DFT results

Ru (P6$_{3}$/mmc, no. 194), cleavage fracture on a (0001) plane decorated with As_Ru substitutional defects, 3.95 As atoms/nm² (1 per 4 primitive surface cells), charge-neutral supercell, cleaved between atomic layers 2.13 Å apart; r²SCAN+rVV10 on r²SCAN geometries (remark: the same calculation in r2SCAN missed its lab check; r2SCAN probably overstates the clean faces' magnetism); change in the relaxed work of separation per As atom (its segregation energy from the crystal to the new surface, negative if it embrittles): -2.03 eV; relative change in the relaxed work of separation (from the pure crystal's): -19.7 %